When Cs24Pr7AlO24 (Cm) is calculated with r2SCAN0 (remark: 4f moments left out), the net magnetic moment μ is 0.0 μ_B/atom.
We ran r2SCAN+rVV10 on Hf3ScSi4 (Pmm2) and found that its net magnetic moment μ is 0.0 μ_B/atom.
When ErFeRu (Imma) is calculated with DFT (r2SCAN) (remark: 4f moments left out), the net magnetic moment μ is 0.9 μ_B/atom.
When InI (Cmcm) is calculated with r2SCAN+rVV10, the net magnetic moment μ is 0.0 μ_B/atom.
When CuRhZr (Pnma) is calculated with DFT (r2SCAN), the net magnetic moment μ is 0.0 μ_B/atom.
We ran DFT (r2SCAN) on Pt2SiTi (Pnma) and found that its net magnetic moment μ is 0.0 μ_B/atom.
We ran r2SCANh on As2K2Pt (Cmcm) and found that its net magnetic moment μ is 0.0 μ_B/atom.
When dysprosium orthogallate (DyGaO3) (Pnma) is calculated with r2SCAN+rVV10 (remark: 4f moments left out), the net magnetic moment μ is 0.0 μ_B/atom.
We ran DFT (r2SCAN) on Ba2PbGeO5 (P21) and found that its net magnetic moment μ is 0.0 μ_B/atom.
When CdCu2S3SiTe (Cm) is calculated with DFT (r2SCAN), the net magnetic moment μ is 0.0 μ_B/atom.
We ran r2SCAN+rVV10 on Ge2O6Sn (Pbcn) and found that its net magnetic moment μ is 0.0 μ_B/atom.
When AlSe2Y4 (R-3m) is calculated with DFT (r2SCAN) (remark: the magnetic order is undecided), the net magnetic moment μ is 0.0 μ_B/atom.
We ran DFT (r2SCAN) on Ag4MgSc3 (P4/mmm) and found that its net magnetic moment μ is 0.0 μ_B/atom.
We ran rev-vdW-DF2 on BiInSe3 (Ama2) and found that its net magnetic moment μ is 0.0 μ_B/atom.
We ran hybrid DFT (HSE06) on Ba2La2Co4O11 (Pmmm) and found that its net magnetic moment μ is 0.0 μ_B/atom.
We ran r2SCAN+U on Mg2O9V4 (C2/c) and found that its net magnetic moment μ is 0.0 μ_B/atom.